Simulation summary

formula, system, theory, remark, "Δz(AlCl₂, t = 7.9 fs) [Å]", "Δz(AlCl₂, t = 15.9 fs) [Å]", "Δz(AlCl₂, t = 24.04 fs) [Å]", "Δz(AlCl₂, t = 32.35 fs) [Å]", "Δz(AlCl₂, t = 40.85 fs) [Å]", "Δz(AlCl₂, t = 51.08 fs) [Å]"
"reconstructed amorphous Al₂O₃ with OH, then OH replaced by Cl at 5.4 per nm²", "recoil ejection of AlCl2 from the surface, individual trajectory after a 23.68 eV surface-normal kick toward the vacuum on AlCl₂ as a whole, linked to the slab by 2 Al–O bonds, its Al located 1.77 Å below the uppermost atom, 1.11 nm² cell at 0 K", r2SCAN molecular dynamics, a learned potential made the glass, 0.530, 1.05, 1.55, 2.04, 2.51, 3.05